First-principles data

According to r²SCAN+rVV10, a single W adatom on Ag(111) has a shortest interatomic distance to Ag at the equilibrium adsorption site (lowest in energy) of 2.75 angstrom, an adsorption height at the most stable site, measured from the clean surface's topmost atom of 2.11 angstrom, a Bader partial charge at the energetically preferred site of 0.25 e, an adatom local spin magnetic moment, magnitude, by Hirshfeld analysis at the energetically most favourable site of 4.37 μB and an energy cost of moving from the fcc to the hcp hollow of 0.015 eV.

At the r²SCAN+rVV10 level, one copper adatom on a 1×1 commensurate silver overlayer two atomic layers thick on W(110) (remark: a lower site may have been missed; the added element's arrangement is assumed) shows a shortest interatomic distance to Ag at the equilibrium adsorption site (lowest in energy) of 2.54 angstrom, an adsorption height at the most stable site, measured from the clean surface's topmost atom of 1.73 angstrom, a Bader partial charge at the energetically preferred site of 0.03 e and an adatom local spin magnetic moment, magnitude, by Hirshfeld analysis at the energetically most favourable site of 0.00 μB.

According to r²SCAN+rVV10, a single Co adatom on Ag(1 ML, pseudomorphic)/Mo(110) (remark: the clean slab's structure differs between functionals; the added element's arrangement is assumed) has a closest Ag separation at the diffusion saddle point (lowest-barrier hop) of 2.50 angstrom, a transition-state height above the clean surface's topmost atom, for the lowest-barrier hop of 1.96 angstrom, a Bader charge at the transition state of the lowest-barrier hop of 0.19 e and an abs(μ_spin) on the adatom (Hirshfeld, easiest-hop saddle) of 2.19 μB.